Calculated properties

At the r2SCAN+rVV10 level, titanium zirconium tantalum oxide glass (Ti0.38Zr0.34Ta0.28O2.14) (remark: a learned potential made the glass) shows a mass density of 5.689 g cm⁻³, a Young's modulus of 109 GPa, a mean cationic coordination number ⟨CN⟩ of 5.98, an average nearest-neighbor bond length of 2.024 angstrom and an energy of formation from the elements of -3.32 eV/atom.